{"formula": "Ni", "sg": "Fm-3m", "xc": "rSCAN", "magnetic moment [μB per atom]": 0.69, "experiment": "saturation moment per atom = 0.606 μB (fcc, 0 K)"}
{"formula": "InGaN2", "sg": "Pmc21", "case": "(010) surface, 11.8 Å film", "xc": "PBE", "γ_surf [J m-2]": 1.37}
{"formula": "ordered Ge0.75Si0.25", "sg": "#156", "case": "Al substituting for Si (Al_{Si}), sublattice concentration 1/9", "xc": "PET-OMat-S (machine-learned potential)", "ΔE_sub [eV]": 0.13}
{"formula": "AlMnGe", "case": "(100) slab, thickness: approx. 10 Å", "xc": "PBE+rVV10L", "density of states N(E) averaged over approximately E_F ± 0.2 eV [states/eV per atom]": 0.531, "spin polarisation of the electronic states near the Fermi level [%]": -11.29, "max. atomic spin moment m_s [μB]": 2.745}
{"formula": "ordered Ta0.5Nb0.5PO5", "sg": "#99", "xc": "WC", "incompressibility [GPa]": 144}
{"formula": "CoAs", "sg": "Pnma", "case": "(001) surface, 11.7 Å film", "xc": "LDA", "magnetic moment [μB per atom]": 0.00}
{"formula": "Al4P3As", "sg": "P-4m2", "case": "C substituting for P (site 2 of 2), under +1.5% of biaxial strain in the (001) plane, 1 in 12", "xc": "BLYP", "remark": "doubtful: it includes the strain energy of another functional's geometry", "ΔE_sub [eV]": 2.70}
{"formula": "(001)-oriented AlSc2N3 surface", "sg": "#139", "case": "film thickness 6.5 Å", "xc": "PBEsol", "γ_surf [J m-2]": 1.07}
{"formula": "VTiC2", "sg": "#166", "case": "neutral C interstitial (C_{i}), 28-atom supercell", "xc": "PBE", "maximum displacement of a host atom from its unrelaxed position [angstrom]": 1.623}
{"formula": "Ba2Zr7O16", "sg": "R-3", "xc": "HSE06@PBE", "computed width of the largest electronic gap close to E_F [eV]": 5.707, "computed E_LUMO − E_HOMO [eV]": 5.707}
{"formula": "(010)-oriented zeta-Fe2N-type CV2 surface", "case": "film thickness 11.5 Å", "xc": "PBE", "⟨d_NN⟩ [angstrom]": 1.982, "film thickness measured between the outermost atomic centers [angstrom]": 9.901, "closest atom–atom distance [angstrom]": 1.930}
{"formula": "BiRuO3", "sg": "R3c", "case": "Pd substituting for Ru, 12.5% Pd", "xc": "r2SCAN", "density of states N(E) averaged over approximately E_F ± 0.4 eV [states/eV per atom]": 0.520}
{"formula": "ordered SnSSe0.5Te0.5", "sg": "#156", "case": "Sb substituting for Te (Sb_{Te}), (0001) biaxial strain ε_∥ = -2% (ordered-cell indexing), 1 of 4 sublattice sites", "xc": "PET-OMat-S (machine-learned potential)", "remark": "doubtful: it includes the strain energy of another functional's geometry", "ΔE_sub [eV]": -0.08}
{"formula": "(11-20)-oriented RhF3 surface", "sg": "#167", "case": "film thickness 4.9 Å", "xc": "PBEsol", "γ_surf [J m-2]": 1.14}
{"formula": "CdTe", "case": "(10-10) slab, ~12 Å thick, outermost Te replaced by S", "xc": "LDA", "electron affinity χ [eV]": 4.82}
{"formula": "(11-20)-oriented Ge5Si2C surface", "sg": "#156", "case": "film thickness 5.6 Å", "xc": "r2SCAN", "computed band gap [eV]": 0.00}
{"formula": "SnTiSSe3", "sg": "#6", "case": "2D form, 2-layer stack", "xc": "r2SCAN+D3(BJ)", "remark": "doubtful", "work function Φ [eV]": 5.96}
{"formula": "wurtzite ZnS", "sg": "#186", "xc": "r2SCAN", "remark": "doubtful: it includes the strain energy of another functional's geometry", "ΔH_f [eV atom⁻¹]": -1.01, "experiment": "ZnS (cubic, F-43m): formation enthalpy = -205.2 kJ/mol (298 K)"}
{"formula": "ordered W0.25Mo0.75S2", "sg": "#25", "case": "neutral S-site vacancy (V_{S}) (site 1 of 4), 24-atom cell, chemical potentials of the pure elements", "xc": "PBE+D3(BJ)", "formation enthalpy [eV]": 3.32}
{"formula": "ordered MgI0.75Br1.25", "case": "S substituting for I (S_{I}) (site 2 of 3) in a sheet, 16.7% S-doped", "xc": "r2SCAN+rVV10", "net spin magnetic moment per cell [μB]": 1, "max. atomic spin moment m_s [μB]": 0.434}
{"formula": "ordered InAs0.2Sb0.8", "sg": "#160", "case": "Te substituting for Sb (Te_{Sb}) (site 3 of 4), 8.33% Te-doped", "xc": "AM05", "density of states N(E) averaged over approximately E_F ± 0.4 eV [states/eV per atom]": 0.112}
{"formula": "Zn2SiO4 phase II", "xc": "PBE", "remark": "doubtful: it includes the strain energy of another functional's geometry", "ΔH_f [eV atom⁻¹]": -1.99, "experiment": "Zn2SiO4 (R-3): formation enthalpy = -1636.7 kJ/mol, or -2.4233 eV/atom (298 K)"}
{"formula": "HfZrCN", "sg": "#123", "case": "neutral C-site vacancy (V_{C}), 32-atom cell, chemical potentials of the pure elements", "xc": "PBE", "remark": "doubtful: it includes the strain energy of another functional's geometry", "formation enthalpy [eV]": 1.60}
{"formula": "PbZnO2", "sg": "P4/nmm", "xc": "PBEsol", "computed width of the largest electronic gap close to E_F [eV]": 0.313, "computed E_LUMO − E_HOMO [eV]": 0.313}